GaAl$_{3}$O$_{6}$ [R$\bar{3}$, rhombohedral], (10$\bar{1}$1) face, AlO-terminated, with O and AlO beneath | r2SCAN | calculated gap at face: 4.23 eV
Y2ScCrS6 [P21/c], (111) surface, ending in S over 3 S | r2SCAN | calculated gap at face: 0.92 eV